Calculated properties

Formula & System & Functional & Remark & Result \\
\hline
substitutional Ge on one Si site 1.9 Å below the Si-terminated PtSi(011) surface & indexed with b < a < c & rev-vdW-DF2 & this method missed its lab check on pure metals & substitution energy (Ge taken from solid Ge, Si returned to solid Si) 0.50 eV; segregation energy (from the like site 5.1 Å deep, negative if this site is favored) 0.02 eV \\
Ta in place of one Al atom 1.1 Å below the Al-terminated Al3Ta(110) surface & - & r2SCAN+rVV10 on rescaled rev-vdW-DF2 geometries & the same calculation in rev-vdW-DF2 missed its lab check on pure metals & substitution energy (Ta taken from solid Ta, Al returned to solid Al) 0.93 eV; segregation energy (from the like site 4.0 Å deep, negative if this site is favored) -0.06 eV \\
tungsten in place of an zirconium atom in amorphous Ru50Zr50 & arithmetic mean over sites & RPBE on r2SCAN geometries & not checked against measurements; a learned potential made the glass; only 1 site gave a value & substitution energy (against bulk W and bulk Zr) 1.60 eV \\
I substituting for one Al atom in the top layer of Al/Rh-terminated RhAl(110) & I moves off-site on relaxation & rev-vdW-DF2 & this method missed its lab check on pure metals & substitution energy (I taken from gaseous HI minus ½ H2, Al returned to solid Al) 0.48 eV; segregation energy (from the like site 4.3 Å deep, negative if this site is favored) -5.52 eV \\
single platinum solute atom on a substitutional site 1.8 Å below the (100) surface of copper & - & rev-vdW-DF2 & this method missed its lab check on pure metals & substitution energy (Pt taken from solid Pt, Cu returned to solid Cu) -0.48 eV; segregation energy (from the like site 5.4 Å deep, negative if this site is favored) 0.08 eV \\
rhodium in place of an palladium atom in amorphous Pd80Si20 & arithmetic mean over sites & RPBE on r2SCAN geometries & not checked against measurements; a learned potential made the glass & substitution energy (against bulk Rh and bulk Pd) 0.33 eV \\
Sb in place of one Rh atom 4.3 Å below the Rh(111) surface & - & RPBE on rescaled rev-vdW-DF2 geometries & the same calculation in rev-vdW-DF2 missed its lab check on pure metals & substitution energy (Sb taken from gaseous SbH3 minus 3/2 H2, Rh returned to solid Rh) -1.29 eV \\
substitutional W on one Si site 0.4 Å below the Si-terminated NbSi2(10-12) surface & - & RPBE on rescaled rev-vdW-DF2 geometries & the same calculation in rev-vdW-DF2 missed its lab check on pure metals & substitution energy (W taken from solid W, Si returned to solid Si) 2.71 eV; segregation energy (from the like site 4.1 Å deep, negative if this site is favored) 0.35 eV \\
Ru on Cu's site in amorphous Cu50Zr50 & mean over sites & r2SCAN meta-GGA & not checked against measurements; a learned potential made the glass & substitution energy (against bulk Ru and bulk Cu) -0.65 eV \\
In in place of one Si atom 1.5 Å below the Si-terminated IrSi(011) surface & axes b < a < c & r2SCAN+rVV10 on rescaled rev-vdW-DF2 geometries & the same calculation in rev-vdW-DF2 missed its lab check on pure metals; metastable, as the impurity lies lower away from the site & substitution energy (In taken from gaseous InH3 minus 3/2 H2, Si returned to solid Si) 0.22 eV \\
one antimony atom incorporated on the aluminum sublattice of IrAl at 4.4 Å below the Al/Ir-terminated (110) face & - & rev-vdW-DF2 & this method missed its lab check on pure metals & substitution energy (Sb taken from gaseous SbH3 minus 3/2 H2, Al returned to solid Al) 2.32 eV \\
Si antisite (Co site, 1.9 Å below the surface) in Co/Si-terminated CoSi2(110) & - & rev-vdW-DF2 & this method missed its lab check on pure metals; metastable, as a structure with a displaced host atom lies lower & substitution energy (Si taken from solid Si, Co returned to ferromagnetic solid Co) 1.78 eV; segregation energy (from the like site 3.8 Å deep, negative if this site is favored) -0.20 eV \\